First-principles data

formula & space group & method & remark & TiPt$_3$–ZrPt$_3$ mixing energy (Pm-3m endmembers as reference) [meV atom⁻¹] \\
\hline
ZrTi2Pt9 & P-3m1 & OFR2 & doubtful: it includes the strain energy of another functional's geometry & 9.453 \\